Calculated properties

Calculations on an isolated neutral Si–P atom pair (lowest-energy electronic solution found, head-on encounter, energy as E<sub>CM</sub>) with scalar-relativistic CCSD(T) (remark: not checked against measurements) yield a classical turning point at 1 eV of 1.563 angstrom, a classical turning point at 3 eV of 1.503 angstrom, a classical turning point at 10 eV of 1.364 angstrom, a classical turning point at 30 eV of 1.157 angstrom, a classical turning point at 100 eV of 0.855 angstrom and a classical turning point at 300 eV of 0.615 angstrom.
With scalar-relativistic Hartree-Fock, we obtain for an isolated pair of neutral Li and Hf atoms (lowest electronic state found, head-on collision, by centre-of-mass energy) (remark: not checked against measurements; lacks spin-orbit coupling, which matters here) a classical turning point at 1 eV of 2.078 angstrom, a classical turning point at 3 eV of 1.715 angstrom, a classical turning point at 10 eV of 1.323 angstrom, a classical turning point at 30 eV of 1.033 angstrom and a classical turning point at 100 eV of 0.749 angstrom.
With scalar-relativistic LDA, we obtain for an isolated pair of neutral O atoms (lowest electronic state found, head-on collision, by centre-of-mass energy) (remark: not checked against measurements) a classical turning point at 1 eV of 0.893 angstrom, a classical turning point at 3 eV of 0.870 angstrom, a classical turning point at 10 eV of 0.811 angstrom, a classical turning point at 100 eV of 0.565 angstrom, a classical turning point at 300 eV of 0.4137 angstrom and a classical turning point at 1000 eV of 0.2487 angstrom.
With scalar-relativistic CCSD(T), we obtain for an isolated neutral F–Ga atom pair (lowest-energy electronic solution found, head-on encounter, energy as E<sub>CM</sub>) (remark: not checked against measurements) a classical turning point at 1000 eV of 0.4079 angstrom and a classical turning point at 3000 eV of 0.2652 angstrom.
With scalar-relativistic LDA, we obtain for an isolated neutral Se–Re atom pair (lowest-energy electronic solution found, head-on encounter, energy as E<sub>CM</sub>) (remark: not checked against measurements) a classical turning point at 1000 eV of 0.675 angstrom and a classical turning point at 3000 eV of 0.500 angstrom.
Calculations on an isolated neutral Ne–W atom pair (lowest-energy electronic solution found, head-on encounter, energy as E<sub>CM</sub>) with scalar-relativistic LDA (remark: not checked against measurements) yield a classical turning point at 1000 eV of 0.511 angstrom and a classical turning point at 3000 eV of 0.3503 angstrom.
With scalar-relativistic LDA, we obtain for an isolated neutral Sc–Te atom pair (lowest-energy electronic solution found, head-on encounter, energy as E<sub>CM</sub>) (remark: not checked against measurements) a classical turning point at 1000 eV of 0.607 angstrom and a classical turning point at 3000 eV of 0.4192 angstrom.
Calculations on an isolated neutral Si–Bi atom pair (lowest-energy electronic solution found, head-on encounter, energy as E<sub>CM</sub>) with scalar-relativistic Hartree-Fock (remark: not checked against measurements) yield a classical turning point at 300 eV of 0.845 angstrom, a classical turning point at 1000 eV of 0.598 angstrom and a classical turning point at 3000 eV of 0.4142 angstrom.
Calculations on an isolated neutral Mo–Ag atom pair (lowest-energy electronic solution found, head-on encounter, energy as E<sub>CM</sub>) with scalar-relativistic LDA (remark: not checked against measurements) yield a classical turning point at 1000 eV of 0.691 angstrom and a classical turning point at 3000 eV of 0.4905 angstrom.
Calculations on an isolated pair of neutral Mn and Ru atoms (lowest electronic state found, head-on collision, by centre-of-mass energy) with scalar-relativistic MP2 (remark: not checked against measurements) yield a classical turning point at 1 eV of 1.804 angstrom, a classical turning point at 100 eV of 0.998 angstrom, a classical turning point at 300 eV of 0.798 angstrom and a classical turning point at 3000 eV of 0.4173 angstrom.
Calculations on an isolated pair of neutral Se and Os atoms (lowest electronic state found, head-on collision, by centre-of-mass energy) with scalar-relativistic PBE0 (remark: not checked against measurements) yield a classical turning point at 300 eV of 0.916 angstrom, a classical turning point at 1000 eV of 0.679 angstrom and a classical turning point at 3000 eV of 0.503 angstrom.
With scalar-relativistic ωB97M-V, we obtain for an isolated neutral Ir–Au atom pair (lowest-energy electronic solution found, head-on encounter, energy as E<sub>CM</sub>) (remark: not checked against measurements) a classical turning point at 300 eV of 1.021 angstrom, a classical turning point at 1000 eV of 0.783 angstrom and a classical turning point at 3000 eV of 0.592 angstrom.
Calculations on an isolated neutral C–Lu atom pair (lowest-energy electronic solution found, head-on encounter, energy as E<sub>CM</sub>) with scalar-relativistic MP2 (remark: not checked against measurements; less sure, as one determinant describes the pair poorly) yield a classical turning point at 3 eV of 1.379 angstrom and a classical turning point at 10 eV of 1.228 angstrom.
With scalar-relativistic ωB97M-V, we obtain for an isolated neutral Rh–Pb atom pair (lowest-energy electronic solution found, head-on encounter, energy as E<sub>CM</sub>) (remark: not checked against measurements) a classical turning point at 1000 eV of 0.754 angstrom and a classical turning point at 3000 eV of 0.554 angstrom.
With scalar-relativistic r2SCAN, we obtain for an isolated neutral Mg–Si atom pair (lowest-energy electronic solution found, head-on encounter, energy as E<sub>CM</sub>) (remark: not checked against measurements) a classical turning point at 1 eV of 1.899 angstrom, a classical turning point at 3 eV of 1.751 angstrom, a classical turning point at 10 eV of 1.472 angstrom, a classical turning point at 30 eV of 1.120 angstrom, a classical turning point at 100 eV of 0.808 angstrom and a classical turning point at 300 eV of 0.593 angstrom.
With scalar-relativistic Hartree-Fock, we obtain for an isolated neutral Mg–Ag atom pair (lowest-energy electronic solution found, head-on encounter, energy as E<sub>CM</sub>) (remark: not checked against measurements) a classical turning point at 1000 eV of 0.514 angstrom and a classical turning point at 3000 eV of 0.3441 angstrom.